DFT results

We ran HSE06 on a Si dangling bond (backed by three N) near the interface of SiO2 on Si3N4 (model 2) (2.4 Å from interface 2 on the amorphous Si₃N₄ side) (remark: one site in one model; this method missed its lab check) and found that its transition level above valence band of amorphous Si3N4 (+1/0) is 1.12 eV, its transition level below conduction band of amorphous Si3N4 (+1/0) is 3.33 eV, its transition level above valence band of amorphous SiO2 (+1/0) is 3.73 eV, its transition level below conduction band of amorphous SiO2 (+1/0) is 3.74 eV, its transition level above valence band of amorphous Si3N4 (0/-1) is 2.55 eV and its transition level below conduction band of amorphous Si3N4 (0/-1) is 1.89 eV.